Computed values

When a (100)-oriented Zr3Ca2O8 surface in C2/m (5.2 Å film) is calculated with SG4, the ionization energy is 4.11 eV.
When a (100)-oriented TaNa2RbSe4 surface in I-42m (15.1 Å film) is calculated with BEEF-vdW, the ionization energy is 5.96 eV.
When a (110)-oriented AgBO2 surface in I-42d (11.5 Å film) is calculated with r²SCAN, the ionization energy is 5.87 eV.
When a (10-10)-oriented GaAl2B3N6 surface in P31m (12.8 Å film) is calculated with GGA-PBEsol, the ionization energy is 4.91 eV.
When a sheet of BaBi2O4 in C2/m (2 layers) is calculated with rev-vdW-DF2, the ionization energy is 4.64 eV.
We ran PBEsol+D3 on a sheet of LiCN4H2O in P-1 (2 layers) and found that its ionization energy is 5.66 eV.
When a (100)-oriented AgScSe2 surface in P212121 (4.0 Å film) is calculated with GGA-PBEsol, the ionization energy is 5.80 eV.
We ran SG4 on the (11-20) surface of Rb2K2CdP2 in R-3m (14.5 Å film) and found that its ionization energy is 2.54 eV.
We ran r2SCAN+rVV10 on a sheet of Hf2TiS5Se in Cm (3 layers) and found that its ionization energy is 6.29 eV.
When a sheet of C3NH5Br is calculated with HSE, the ionization energy is 7.54 eV.
We ran LDA+U on a sheet of CdI2-type CoBr2 (1 layer) and found that its ionization energy is 6.75 eV.
When a sheet of AsP in R-3m (2 layers) is calculated with rVV10, the ionization energy is 5.64 eV.
We ran r2SCAN+D3(BJ) on a (010)-oriented Ga4InAs5 surface in Cm (4.1 Å film) and found that its ionization energy is 5.44 eV.
We ran HSE on a (11-20) film of HgAsP (about 9 Å thick (on the ordered crystal's own axes), with Bi for the outermost P) and found that its ionization energy is 4.22 eV.
We ran HSE on the (001) surface of Ba5Sb4 in Cmce (9.0 Å film) and found that its ionization energy is 2.96 eV.
We ran HSE06+D3(BJ) on a sheet of NbOBr2 in P-1 (1 layer) and found that its ionization energy is 6.42 eV.